Computed values

Within DFT (PBEsol), monoclinic BiAg3S4 (space group C2/m) is found to have a formation energy from the elements of -0.1 eV per atom.
monoclinic InIrO4 (space group P21/c) was studied in DFT-LDA (remark: doubtful: it includes the strain energy of another functional's geometry), where its formation energy from the elements equals -1.4 eV per atom.
monoclinic ordered TiS1.5Se0.5 (space group Pm) was studied in PET-MAD-S 1.6 (machine-learned potential) (remark: doubtful: it includes the strain energy of another functional's geometry), where its formation energy from the elements equals -1.5 eV per atom.
monoclinic RbCsSb2F8 (space group C2) was studied in PBEsol+D3(BJ) (remark: doubtful: it includes the strain energy of another functional's geometry), where its formation energy from the elements equals -2.6 eV per atom.
monoclinic ZnCd2Se3 (space group Cc) was studied in MACE-MPA-0 (machine-learned potential), where its formation energy from the elements equals -0.7 eV per atom.
monoclinic Mg3CdSe2STe (space group Cm) was studied in HSE06 hybrid DFT, where its formation energy from the elements equals -1.2 eV per atom.
trigonal TlRbS (space group P3m1) was studied in HSE06 hybrid DFT, where its formation energy from the elements equals -0.7 eV per atom.
Within PET-OMAD-S (machine-learned potential), trigonal Si5C (space group P3m1) is found to have a formation energy from the elements of 0.2 eV per atom.
Within MS-PBEl, tetragonal Co2RuGeSi2 (space group P4mm) is found to have a formation energy from the elements of -0.4 eV per atom.
Within HSE06 hybrid DFT, tetragonal InSr2Ba (space group I4/mmm) is found to have a formation energy from the elements of -0.2 eV per atom.
orthorhombic PtGe2 (space group Pnnm) was studied in HSE06 hybrid DFT, where its formation energy from the elements equals -0.4 eV per atom.
rhombohedral WB2 (space group R-3m) was studied in r²SCAN-L, where its formation energy from the elements equals -0.3 eV per atom.
Within OFR2, rhombohedral Ag3Rb3Sb2 (space group R-3m) is found to have a formation energy from the elements of -0.4 eV per atom.
Within r²SCAN+SOC, InAl2Ga2As5 (space group Imm2) is found to have a formation energy from the elements of -0.5 eV per atom.
monoclinic CGe2Pb3Si2 (space group Cm) was studied in TPSS (remark: doubtful: it includes the strain energy of another functional's geometry), where its formation energy from the elements equals 0.6 eV per atom.
orthorhombic ordered Cd0.25Zn0.75S (space group Amm2) was studied in PET-MAD-S 1.6 (machine-learned potential), where its formation energy from the elements equals -1.0 eV per atom.
rhombohedral HgMgLi2F6 (space group R3) was studied in rev-vdW-DF2, where its formation energy from the elements equals -2.7 eV per atom.
triclinic AlPOS3 (space group P1) was studied in DFT-LDA, where its formation energy from the elements equals -1.2 eV per atom.
GaAlB2P4 (space group Cm) was studied in SCAN (remark: doubtful: it includes the strain energy of another functional's geometry), where its formation energy from the elements equals -0.4 eV per atom.
Within DFT (PBEsol), monoclinic SnThK2S4 (space group P2/m) is found to have a formation energy from the elements of -1.4 eV per atom.
Within HSE06 hybrid DFT, monoclinic TiNbGe2 (space group P2/m) is found to have a formation energy from the elements of -0.4 eV per atom.
Within DFT (PBEsol), orthorhombic Zn2CaBaGe2 (space group Imm2) is found to have a formation energy from the elements of -0.5 eV per atom.
cubic Ag2ScY (space group Fm-3m) was studied in r2SCAN meta-GGA, where its formation energy from the elements equals -0.3 eV per atom.
tetragonal W5HfTa2 (space group P-4m2) was studied in BEEF-vdW, where its formation energy from the elements equals 0.0 eV per atom.
Within HSE06 hybrid DFT, hexagonal ZrHfSi (space group P63/mmc) is found to have a formation energy from the elements of -0.6 eV per atom.
Within MACE-MPA-0 (machine-learned potential), GaAl3 (space group Cmmm) is found to have a formation energy from the elements of 0.0 eV per atom.
CsAuHgTe2 (space group Cmme) was studied in r²SCAN+D3(BJ) (remark: doubtful: it includes the strain energy of another functional's geometry), where its formation energy from the elements equals -0.5 eV per atom.
Within SevenNet-l3i5+D3(BJ) (machine-learned potential), triclinic C2BrNO (space group P-1) is found to have a formation energy from the elements of 0.0 eV per atom.
Within SevenNet-0 (machine-learned potential), tetragonal SnMoW (space group I4/mmm) (remark: doubtful: it relaxed to a cell whose proportions differ from the given one's by over 8%) is found to have a formation energy from the elements of 0.1 eV per atom.
Within DFT (PBEsol), tetragonal NbGeP (space group P4/nmm) is found to have a formation energy from the elements of -0.6 eV per atom.
Within HSE06 hybrid DFT, cubic Pt4YMg (space group F-43m) is found to have a formation energy from the elements of -1.0 eV per atom.
Within PET-OMat-S (machine-learned potential), tetragonal Zn2AuLaGe (space group I4mm) is found to have a formation energy from the elements of -0.6 eV per atom.